DFT results

wurtzite GaN (space group P63mc), Nb on Ga's site, charge +1, spin 1/2, about C1 symmetry, nucleus: Ga with 4 N at 1.93 to 1.96 Å, 3.28 Å from the atom with the most spin, the higher in isotropic coupling's size of 2 such by HSE (remark: the isotropic part lacks core polarization) => principal ⁶⁹Ga hyperfine value (smallest in size) 89.1 MHz, principal ⁶⁹Ga hyperfine value (middle in size) 89.6 MHz, principal ⁶⁹Ga hyperfine value (largest in size) 102 MHz